DFT results

DFT-LDA gives a Ca substitutional in fcc Co (1 of 27 replaced) (remark: doubtful) a net μ_spin per cell of 39.68 μ_B.
SCAN+rVV10 predicts that a Rh-on-Sn substitution in L12 Pd3Sn (1 of 8 replaced) (remark: doubtful: the moment doesn't fit the electron count, so bands are partly filled on this k-mesh) has a net μ_spin per cell of 0.508 μ_B and a max. atomic spin moment m_s of 0.257 μ_B.
DFT (PBEsol) predicts that a neutral vacancy on the Ti sublattice (site 1 of 2) in chromium titanium niobium nitride Cr2Ti2NbN5 (space group I4mm) (periodic cell with 50 atoms) (remark: not the ground state; doubtful) has a net μ_spin per cell of 20.12 μ_B.
TASK gives Ni substituting for Ge in orthorhombic MgGeN2 (space group Pna21) (1 in 8) a net μ_spin per cell of 3.991 μ_B and a max. atomic spin moment m_s of 1.933 μ_B.
GAM gives a Mo-on-Al substitution (6-fold site) in θ-Al2O3 (1 of 12 replaced) a net μ_spin per cell of 3 μ_B.
PBEsol+D3(BJ) predicts that Pb substituting for Al in LiCd2AlSe4 (space group I-4) (1 in 5) has a net μ_spin per cell of 0.926 μ_B and a max. atomic spin moment m_s of 0.096 μ_B.
DFT (r2SCAN) gives a Fe-on-Ni substitution in NiB2SiO6 (space group R-3) (1 of 7 replaced) a net μ_spin per cell of 16 μ_B and a max. atomic spin moment m_s of 3.603 μ_B.
MS1 gives a neutral Mg vacancy (site 6 of 6) in Mg14Ge5O24 (space group Pbam) (86-atom cell) a net μ_spin per cell of 1.999 μ_B and a max. atomic spin moment m_s of 0.521 μ_B.